{"formula": "layered perovskite Ti2Ca3O7", "xc": "DFT-r2SCAN", "main component Vzz of the EFG tensor at Ti [×10²¹ V/m²]": -1.71, "titanium electric field gradient (EFG) asymmetry parameter": 0.46, "absolute value of eQV_zz/h at the titanium nucleus [MHz]": 10.2, "highest ν_NQR(Ti) [MHz]": 2.14}
{"formula": "TlNF", "sg": "P21/c", "xc": "r2SCAN+rVV10", "ΔE_hull [meV per atom]": 25, "E_coh [eV per atom]": 3.93, "mass per unit volume [g/cm^3]": 6.13, "ΔEf with SOC [eV per atom]": -1.193}
{"formula": "Rh3FeMn2", "sg": "P4/mmm, No. 123", "xc": "DFT-r2SCAN", "R at λ = 450 nm [%]": 55, "R at λ = 550 nm [%]": 59, "R at λ = 633 nm [%]": 56, "R at λ = 650 nm [%]": 56}
{"formula": "Al8Co4Hf", "sg": "I4/mmm, No. 139", "xc": "DFT-r2SCAN", "average Bader charge of Hf [e]": 1.41, "average Bader charge of Co [e]": -2.88, "average Bader charge of Al [e]": 1.26}
{"formula": "BaSr2CaAg", "sg": "P4/mmm", "xc": "DFT-r2SCAN", "small-sphere absorption in water over the 400–700 nm range [μm²/μm³]": 55, "small-sphere absorption in water over the 700–1350 nm range [μm²/μm³]": 9.1}
{"formula": "In3FrCl8", "sg": "P-3m1, No. 164", "xc": "r2SCAN + SOC", "spin-orbit-induced spin splitting in the valence band [meV]": 0.00, "linear spin-splitting coefficient for holes [eV Å]": 0.00, "conduction-band spin splitting Δc [meV]": 0.00, "k-linear conduction-band spin-splitting coefficient [eV Å]": 0.00}
{"formula": "NpPdSr2O6", "sg": "C2/m, No. 12", "xc": "DFT-r2SCAN", "size of the spin moment per neptunium atom with spin-orbit interaction included [μ_B]": 0.90}
{"formula": "CsCdBi", "sg": "P4/nmm", "xc": "r2SCAN+rVV10", "main component Vzz of the EFG tensor at Cs [×10²¹ V/m²]": 0.70, "cesium electric field gradient (EFG) asymmetry parameter": 0.00, "absolute value of eQV_zz/h at the cesium nucleus [MHz]": 0.058, "highest ν_NQR(Cs) [MHz]": 0.012, "main component Vzz of the EFG tensor at Cd [×10²¹ V/m²]": -1.02, "cadmium electric field gradient (EFG) asymmetry parameter": 0.00}
{"formula": "C6N3S2F8", "sg": "P-1, No. 2", "xc": "r2SCAN+rVV10", "formation energy per atom [eV per atom]": -0.8}
{"formula": "TaTlS3", "sg": "Pnma, No. 62", "xc": "DFT-r2SCAN", "C44 [GPa]": 16.4, "C55 [GPa]": 18.9, "C66 [GPa]": 21.8}
{"formula": "MnGa2WO8", "sg": "Cmmm", "xc": "r2SCAN+U shifted to the HSE06 gap", "theoretical absorption onset relative to the band gap [eV]": 0.67, "absorption threshold for vertical transitions at α = 10 μm⁻¹ [eV]": 3.50, "direct absorption coefficient at 589 nm [per μm]": 0.00, "photovoltaic efficiency limit of a 0.5 μm film from direct optical transitions [%]": 4.2}
{"formula": "Re2NiRa4O12", "sg": "R-3m, No. 166", "xc": "r2SCAN+U", "ΔE_hull [meV per atom]": 0.0, "mass per unit volume [g/cm^3]": 9.20, "ΔEf with SOC [eV per atom]": -2.467}
{"formula": "In2CuBaGe", "sg": "I4mm, No. 107", "xc": "DFT-r2SCAN", "shear modulus G [GPa]": 33.4, "E [GPa]": 83.2, "Poisson ratio (ν)": 0.25, "mass per unit volume [g/cm^3]": 6.85, "B [GPa]": 54.9, "AU": 0.19}
{"formula": "Au2Ca3Sr", "sg": "Pmc21, No. 26", "xc": "DFT-r2SCAN", "absorptive part of the interband relative permittivity at 3 eV": 2.4, "absorptive part of the interband relative permittivity at 5 eV": 5.0}
{"formula": "Rb3HI2", "sg": "P-3m1", "xc": "r2SCAN+rVV10", "electron density-of-states effective mass [m₀]": 0.43, "conduction-band effective DOS at room temperature [per cm³]": 7.1e+18, "E_CB2 − E_CB1 [eV]": 1.06, "hole mass [m₀]": 11, "m*_DOS,h [m₀]": 14, "valence-band effective DOS at room temperature [per cm³]": 1.3e+21}
{"formula": "Ba3Al2H6P6O18", "sg": "R-3, No. 148", "xc": "DFT-r2SCAN", "conduction-band effective mass parallel to the ab plane [m₀]": 1.5, "c-axis electron effective mass [m₀]": 1.5}
{"formula": "FePt2Cu3", "sg": "Fddd", "xc": "DFT-r2SCAN", "size of the spin moment per iron atom with spin-orbit interaction included [μ_B]": 3.27, "size of the spin moment per platinum atom with spin-orbit interaction included [μ_B]": 0.17, "total spin magnetization with SOC [μB per formula unit]": 3.45}
{"formula": "Pa2Am4O11", "sg": "C2", "xc": "DFT-r2SCAN", "electron density-of-states effective mass [m₀]": 4.7, "conduction-band effective DOS at room temperature [per cm³]": 2.5e+20, "energy offset of the next same-spin conduction band [eV]": 0.57, "energy of the opposite-spin conduction band minimum above the CBM [eV]": 1.08, "hole mass [m₀]": 28, "m*_DOS,h [m₀]": 17}
{"formula": "IrLi2Na2O4", "sg": "C2/m, No. 12", "xc": "DFT-r2SCAN", "Curie temp. [K]": 8.2, "magnetic transition temperature from mean-field theory (MFT) [K]": 69, "Weiss constant θ [K]": 69, "spin wave (SW) bandwidth WSW [meV]": 96, "magnetic exchange stiffness (Aex) [pJ/m]": 0.03}
{"formula": "BiAlBa2As", "sg": "P21/m, No. 11", "xc": "r2SCAN+rVV10", "wavelength of the reflectance dip [nm]": 600, "reflectivity at the bottom of the spectral dip [%]": 28}
{"formula": "Ti2PtBa4O10", "sg": "Cmce, No. 64", "xc": "DFT-r2SCAN", "electron m* (∥ a) [m₀]": 0.83, "c-axis electron effective mass [m₀]": 2.9}
{"formula": "Zr3Fe2Si4", "sg": "C2/m", "xc": "DFT-r2SCAN", "magnetic moment [μB per atom]": 0.0}
{"formula": "Pd12Y4P", "sg": "Im-3m, No. 229", "xc": "DFT-r2SCAN", "occupation n_4d per Y atom": 1.9, "band center ε_4d − EF of occupied Y states [eV]": -3.41, "occupation n_4d per Pd atom": 9.3, "band center ε_4d − EF of occupied Pd states [eV]": -3.51, "occupation n_3p per P atom": 3.5, "band center ε_3p − EF of occupied P states [eV]": -5.67}
{"formula": "AlCu6Si", "sg": "P4/mmm, No. 123", "xc": "DFT-r2SCAN", "average Bader charge of Cu [e]": -0.27, "average Bader charge of Al [e]": 1.64, "average Bader charge of Si [e]": 0.00}